The Pt_Zr defect in monoclinic zirconia (charge +2, spin 1, about C1 symmetry, nucleus: O with 3 Zr at 2.05 to 2.20 Å, 2.76 Å from the atom with the most spin) was studied in PBEsol on HSE06 geometries (remark: a lower, rearranged state exists), where its isotropic part of the ¹⁷O hyperfine tensor equals -2.30 MHz, its electron–nuclear dipolar coupling constant T for ¹⁷O (A∥ = A_iso + 2T) equals -4.20 MHz and its Voronoi atomic spin population ρ equals 0.055 electrons. Zn on Al's site next to a vacancy of O in α-Al2O3 (R-3c) (charge 0, spin 1/2, about C1 symmetry, nucleus: O with 4 Al at 1.88 to 1.96 Å, 3.04 Å from the atom with the most spin) was studied in HSE06, where its isotropic part of the ¹⁷O hyperfine tensor equals -23.8 MHz, its electron–nuclear dipolar coupling constant T for ¹⁷O (A∥ = A_iso + 2T) equals -4.86 MHz, its e²qQ/h for ¹⁷O equals 2.72 MHz, its asymmetry parameter of the electric-field-gradient (EFG) tensor equals 0.35, its Voronoi atomic spin population ρ equals 0.036 electrons and its N_s↑ − N_s↓ in the atom's PAW sphere equals 0.003 electrons. W_Hf–v_O in baddeleyite-type hafnium oxide (charge +1, spin 1/2, on the O site with 4 Hf at a mean 2.20 Å, about C1 symmetry, nucleus: O with 1 W at 1.94 Å and 2 Hf at 2.13 to 2.16 Å, 1.94 Å from the atom with the most spin) was studied in PBEsol on HSE06 geometries, where its isotropic part of the ¹⁷O hyperfine tensor equals 2.61 MHz, its electron–nuclear dipolar coupling constant T for ¹⁷O (A∥ = A_iso + 2T) equals -7.48 MHz and its Voronoi atomic spin population ρ equals 0.059 electrons. The Sr_Ga defect in β-gallium oxide (C2/m, #12) (charge +1, spin 1, on the Ga site with 6 O at a mean 2.00 Å, about Cs symmetry, nucleus: O with 3 Ga at 1.87 to 2.08 Å, 2.36 Å from the atom with the most spin, mean of 2 alike) was studied in PBEsol on HSE06 geometries (remark: a lower, rearranged state exists), where its isotropic part of the ¹⁷O hyperfine tensor equals -23.5 MHz, its electron–nuclear dipolar coupling constant T for ¹⁷O (A∥ = A_iso + 2T) equals -26.2 MHz and its Voronoi atomic spin population ρ equals 0.337 electrons. The W_Hf defect in ordered Hf0.5Zr0.5O2 (Pc, #7) (polar orthorhombic phase, Hf and Zr in alternate (001) planes, charge +1, spin 1/2, about C1 symmetry, nucleus: O with 1 W at 2.03 Å, 1 Hf at 2.09 Å and 1 Zr at 2.20 Å, 2.03 Å from the atom with the most spin) was studied in r2SCAN on HSE06 geometries (remark: in a test radical the isotropic part was over 25% off the all-electron value), where its isotropic part of the ¹⁷O hyperfine tensor equals -2.03 MHz and its electron–nuclear dipolar coupling constant T for ¹⁷O (A∥ = A_iso + 2T) equals -3.50 MHz. F_O–Mg_Ti in anatase (titanium dioxide) (charge 0, spin 1/2, about C2v symmetry, nucleus: O with 3 Ti at 1.92 to 2.00 Å, 2.7 Å from the atom with the most spin, mean of 4 alike) was studied in HSE06 (remark: this charge is never the stable one), where its isotropic part of the ¹⁷O hyperfine tensor equals -9.16 MHz, its electron–nuclear dipolar coupling constant T for ¹⁷O (A∥ = A_iso + 2T) equals -6.25 MHz, its e²qQ/h for ¹⁷O equals -1.20 MHz, its asymmetry parameter of the electric-field-gradient (EFG) tensor equals 0.75, its Voronoi atomic spin population ρ equals 0.035 electrons and its N_s↑ − N_s↓ in the atom's PAW sphere equals 0.001 electrons. Al_Ge–Si_Ge in α-quartz germanium dioxide (charge +1, spin 1, about C1 symmetry, nucleus: O with 1 Si at 1.60 Å and 1 Ge at 1.76 Å, 4.94 Å from the atom with the most spin) was studied in PBEsol on HSE06 geometries, where its isotropic part of the ¹⁷O hyperfine tensor equals -2.26 MHz, its electron–nuclear dipolar coupling constant T for ¹⁷O (A∥ = A_iso + 2T) equals -6.81 MHz, its e²qQ/h for ¹⁷O equals -5.71 MHz and its Voronoi atomic spin population ρ equals 0.085 electrons. Within DD-PBE0 on HSE06 geometries, Ge_Si–Cu_i in low quartz (silica) (charge 0, spin 1/2, about C1 symmetry, nucleus: O with 2 Si at 1.65 to 1.66 Å and 1 Cu at 1.98 Å, 1.98 Å from the atom with the most spin) (remark: this charge is never the stable one) is found to have an isotropic part of the ¹⁷O hyperfine tensor of -18.9 MHz, an electron–nuclear dipolar coupling constant T for ¹⁷O (A∥ = A_iso + 2T) of -2.88 MHz and a Voronoi atomic spin population ρ of 0.017 electrons.